Computed values

An ordered alloy formed by replacing 1 out of every 8 Ga atoms with Sc in gallium nitride (P6₃mc, hexagonal) (wurtzite phase, neutral Ga₇ScN₈ cell with P3m1 symmetry, under uniaxial tensile stress in the [0001] direction) was studied in DFT-r2SCAN, where its interatomic distance of the most elongated Ga-N neighbor pair at 12.5% strain in tension equals 2.252 Å, its interatomic distance of the most elongated Ga-N neighbor pair at 12.9% strain in tension equals 2.293 Å, its interatomic distance of the most elongated Ga-N neighbor pair at 13.3% strain in tension equals 2.323 Å and its interatomic distance of the most elongated Ga-N neighbor pair at 15% strain in tension equals 2.436 Å.
The band of the O-H stretch of OH bonded to Si (one mode per cell) at the reacting site after the step O-MoOCl3* + H2S → O-MoOCl2(SH)* + HCl (earlier: MoOCl4 binds at O-H and loses Cl as HCl) on α-cristobalite SiO₂(101) surface with 4.9 single silanol groups per nm² (1.6 nm² surface cell) was studied in r2SCAN+rVV10 (remark: such values missed their lab check in r2SCAN+rVV10; the product may have lower forms), where its harmonic vibrational frequency equals 3804 cm-1, its fundamental frequency in the Morse oscillator model equals 3617 cm-1 and its harmonic wavenumber ν̃ of the deuterated analogue (D instead of H) equals 2770 cm-1.